Simulation summary

## TiPt2Se4Te2 in P-3m1
r²SCAN+D3(BJ) results
frequency of the lowest Γ-point optical mode (negative values denote imaginary frequencies): 26.65 1/cm